Computed values

- vacant O site near the interface of orthorhombic-phase HfO₂(100) on amorphous Al₂O₃, a-Al₂O₃ side, 4.2 Å from interface 1, site with 3 Al nearest neighbors: HSE06 hybrid DFT (remark: one site in one model; not converged with the cell's size; a lower structure may be missing; this method missed its lab check) Et − EV (+2/0, o-HfO₂) 3.76 eV, (+2/0) charge transition level relative to the o-HfO₂ CBM, measured downward 2.27 eV, +2/0 CTL referenced to the VBM of amorphous Al₂O₃ 3.31 eV, trap depth below the conduction band of amorphous Al₂O₃, +2/0 transition 2.13 eV
- an extra Sc atom in hydrogenated amorphous silicon nitride (SiN:H) with 20% H, mean over cells' lowest sites: DD-PBE0 on r2SCAN geometries (remark: not checked against measurements; the glass is a bond-switching model; the guest binds to a flaw of the glass in some cells) (3+/1+) thermodynamic transition level above the valence band edge 1.97 eV, (1+/0) thermodynamic transition level above the valence band edge 4.19 eV
- HfSiO4 (space group I41/amd), Sb migration by the interstitial mechanism, path: the lowest for long-range travel along one line, charge -1: r2SCAN meta-GGA (remark: a rival form or path lies close; it may have changed its form; not checked against measurements) hopping barrier for (001) biaxial strain of -2% 0.734 eV
- ZrSSe (Se-Zr-S from the bottom) on HfSe₂ bilayer in AbC CbA stacking, anion positions in capital letters, lowest plane first, strained to remove the lattice mismatch: rev-vdW-DF2 (remark: not checked against measurements) potential step (top vacuum minus bottom vacuum) 16.0 mV